Simulation summary

We ran r2SCAN meta-GGA on Fe4Al3Ge (space group P4/mmm) and found that its nearest-neighbour bond length d(Fe–Ge) is 2.47 angstrom and its nearest-neighbour bond length d(Fe–Al) is 2.53 angstrom.
When AcRuAsH (space group P4/nmm) is calculated with r2SCAN meta-GGA, the worst-axis resistivity scaling figure of merit ρ0 × λ is 21.3 ×10⁻¹⁶ Ω m².
We ran r2SCAN meta-GGA on cubic double perovskite Ba2LuOsO6 and found that its average spin moment per Os atom including induced moments is 2.85 μB.
We ran r2SCAN meta-GGA on Mg2RhPt3Si4 (space group P-4m2) and found that its electronic density of states at the Fermi level N(EF) is 0.32 per eV per atom.
We ran r2SCAN meta-GGA on Ir4Au2B3 (space group Amm2) and found that its interband ε2 at 0.5 eV is 41, its interband ε2 at 0.75 eV is 40, its interband ε2 at 1 eV is 34, its interband ε2 at 1.25 eV is 27, its interband ε2 at 1.5 eV is 22 and its interband ε2 at 2 eV is 17.
When FeThCl6 (space group C2/c) is calculated with r²SCAN+U+rVV10 shifted to the HSE06 gap, the long-wavelength refractive index is 1.82, the high-frequency dielectric constant is 3.31, the refractive index at a wavelength of 589 nm is 1.86, the long-wavelength refractive-index anisotropy is 0.049, the birefringence at a wavelength of 589 nm is 0.055 and the Abbe's number is 32.
When SrCuAg (space group P-6m2) is calculated with r2SCAN meta-GGA, the electronic density of states at the Fermi level N(EF) is 0.36 per eV per atom.
We ran r²SCAN+rVV10 on Cs2RbKBr4 (space group P2/m) and found that its Br 4p orbital occupancy per atom is 5.8 and its mean energy of the filled bromine 4p states measured from the valence band edge is -0.36 eV.
We ran r2SCAN meta-GGA on LaPt2Al (space group Pnma) and found that its N(EF) with SOC is 0.57 per eV per atom and its SOC-corrected cohesive energy is 5.63 eV atom⁻¹.
We ran HSE06 hybrid DFT on RbPdIrO6 (space group P312) and found that its calculated bandgap is 0.71 eV.
We ran r²SCAN shifted to the HSE06 gap + spin-orbit coupling on WMo2Te6 (space group P-6m2) and found that its calculated onset energy in excess of the band gap Eg is 0.23 eV, its direct-transition absorption onset at α = 10 × 10⁴ cm⁻¹ is 1.67 eV, its direct contribution to the absorption coefficient at 589 nm is 30 per μm and its ideal solar cell efficiency for a 0.5 μm thick absorber with direct absorption only is 25.5 %.
We ran r2SCAN meta-GGA on PdPtGa (space group Pnma) and found that its Pd 4d orbital occupancy per atom is 9.3, its centre of gravity of the occupied Pd 4d states with respect to the Fermi energy is -3.23 eV, its Pt 5d orbital occupancy per atom is 9.0, its centre of gravity of the occupied Pt 5d states with respect to the Fermi energy is -3.37 eV, its Ga 4s orbital occupancy per atom is 1.1 and its centre of gravity of the occupied Ga 4s states with respect to the Fermi energy is -7.41 eV.
When Tm2YIn3Te6 (space group C2/m) is calculated with r²SCAN+rVV10, the volume is 32.7 A^3/atom.
We ran r2SCAN meta-GGA on Sr3Cu2Ga4 (space group C2/m) and found that its nearest-neighbour bond length d(Cu–Ga) is 2.49 angstrom, its nearest-neighbour bond length d(Sr–Cu) is 3.34 angstrom and its nearest-neighbour bond length d(Sr–Ga) is 3.34 angstrom.
We ran r2SCAN meta-GGA on La3AgAl3 (space group C2/m) and found that its Al 3p orbital occupancy per atom is 2.2 and its centre of gravity of the occupied Al 3p states with respect to the Fermi energy is -1.82 eV.
We ran r²SCAN+rVV10 on La4IrTe3 (space group Cmmm) and found that its interband ε2 at 3 eV is 8.6 and its interband ε2 at 5 eV is 11.